First-principles data

[PBEsol] Ta2WVC2 [Pm]: volume = 12.6 Å³/atom
[r²SCAN] ordered HgSn0.5Ge0.5As1.5P0.5 [P1, triclinic]: volume = 26.1 Å³/atom